DFT (r2SCAN) gives an In atom (bonded to 5 O and 1 H; to 5 O without the defect; 2.04 Å from the defect) at an O vacancy holding one H (charge -1; as H on metal; the missing O was bonded to 2 In and 1 Ga; nearest metals Ga at 1.9 Å, In at 2.0 Å, In at 2.2 Å, Zn at 3.3 Å and Zn at 3.4 Å) in amorphous InGaZnO4 with a low mass density of 4.75 g cm⁻³ (remark: not checked against measurements; a learned potential made the glass; the structure isn't a minimum in HSE06; metals trap two of the electrons, and in HSE06 such forms are almost never as stable as charge +1; without the cell's charged background, about 0.2 eV higher per unit of positive charge; with the core hole its sign may differ) an initial-state contribution to the In 1s binding energy shift from the average over In atoms in the defect-free film of -0.25 eV and an initial-state In 1s core-level binding energy shift relative to the same atom in the defect-free structure of -0.27 eV.